Calculated properties

Calculations on N on O's site next to interstitial Li in wurtzite ZnO (space group P63mc) (charge 0, atom: Zn with 3 O at 1.94 to 2.04 Å, 1 N at 1.96 Å and 1 Li at 2.40 Å, 2.0 Å from the defect) with r2SCAN yield a ground-state Bader charge of Zn of 1.18 e and a defect-induced change in the Bader charge on zinc of -0.09 e.
With r2SCAN, we obtain for Zn_Ir at the (111) intrinsic stacking fault in cubic Ir (space group Fm-3m) a Bader charge on Zn at the site closest to the fault plane of 0.70 e, a d_min(Zn–X) at the site nearest the fault plane, X = any neighboring atom of 2.723 Å, a Bader charge of Zn far from the fault of 0.70 e, a shortest bond length of Zn in the bulk-like region away from the fault of 2.716 Å and a relaxation volume Ω_rel in the bulk-like region distant from the fault of -0.6 Å3.
With r2SCAN on r2SCAN+rVV10 geometries, we obtain for a surface Zn atom (bonded to 4 O; 1.4 Å below the adsorbate-free surface's top heavy atom) beside reacted SiH2I2 (split into H2ISi (on O) and I (on Zn)) on bare, unpassivated amorphous InGaZnO₄ (at a coverage of 0.86/nm²) (remark: one small patch, and a learned potential made the glass; other products may be lower) a ground-state Bader charge of Zn of 1.30 e and a final-state Bader charge of Zn, including the core-hole charge of 1.89 e.
Calculations on Zn_Ta in hexagonal TaSi₂ (space group P6₂22) with r2SCAN yield a Bader charge on Zn of 0.47 e, a Zn magnetic moment of 0.0 μ_B, a relaxation volume ΔV_rel of 0.7 Å3, a minimum Zn-Si distance of 2.58 Å and a minimum Zn-Ta distance of 3.21 Å.
Calculations on an Zn atom inserted into amorphous CaMgSi₂O₆ (q = +1, average of the lowest-energy sites of the cells) with r2SCAN (remark: a learned potential made the glass) yield a Bader charge of Zn of 0.77 e and a net spin magnetization of 1 μ_B.
Calculations on an extra Zn atom in fluorosilicate glass (SiOF) with 7% F (q = +1, average of the lowest-energy sites of the cells) with r2SCAN (remark: the glass is a bond-switching model) yield a Bader charge of Zn of 0.85 e and a net spin magnetization of 1 μ_B.
Calculations on vacancy-mediated Zn diffusion in tetragonal AlTiN₂ (space group I4₁/amd) (ordered-alloy cell, substitutional defect at N as a complex with a N monovacancy) with r2SCAN yield a Bader charge of Zn in the lowest-energy configuration of -1.93 e, a μ(Zn) in the lowest-energy state of 0.0 μ_B, a relaxation volume Ω_rel of the lowest-energy state of 13.0 Å3, a closest Zn-Al contact in the lowest-energy structure of 2.16 Å and a closest Zn-Ti contact in the lowest-energy structure of 2.28 Å.
Calculations on vacancy-mediated Zn diffusion in cubic HfN (space group Fm-3m) (substituting for Hf, as a complex with a vacant Hf site) with r2SCAN yield a Bader charge of Zn in the lowest-energy configuration of 1.16 e, a μ(Zn) in the lowest-energy state of 0.0 μ_B, a relaxation volume Ω_rel of the lowest-energy state of -4.7 Å3 and a closest Zn-N contact in the lowest-energy structure of 2.12 Å.
With r2SCAN, we obtain for Zn migration by the vacancy mechanism in RuAl (space group Pm-3m) (on Ru's site, paired with a vacancy of Ru) a Bader charge of Zn in the lowest-energy configuration of -0.39 e, a μ(Zn) in the lowest-energy state of 0.0 μ_B, a relaxation volume Ω_rel of the lowest-energy state of 0.6 Å3, a closest Zn-Al contact in the lowest-energy structure of 2.66 Å and a closest Zn-Ru contact in the lowest-energy structure of 2.84 Å.
Calculations on one Zn atom on free-standing monolayer 1H-MoS2 with a vacancy of one Mo and three of its S neighbours (cut from the upper face) (where it lands from above) with r2SCAN+rVV10 yield a Bader charge of Zn of 0.61 e, a Hirshfeld-partitioned spin magnetization on Zn of 0.00 μ_B, a net spin magnetization of 0 μ_B, a shortest Zn-S distance of 2.26 Å and a shortest Zn-Mo distance of 2.82 Å.
Calculations on one Zn atom on free-standing monolayer 1T-SnS2 with one S vacancy in the upper face (where it lands from above) with r2SCAN+rVV10 yield a Bader charge of Zn of 0.62 e, a Hirshfeld-partitioned spin magnetization on Zn of 0.00 μ_B, a net spin magnetization of 0 μ_B, a shortest Zn-S distance of 2.37 Å and a shortest Zn-Sn distance of 2.73 Å.
Calculations on an Zn atom inserted into amorphous Al₂O₃ (q = +2, average of the lowest-energy sites of the cells) with r2SCAN (remark: a learned potential made the glass) yield a Bader charge of Zn of 1.33 e and a net spin magnetization of 0 μ_B.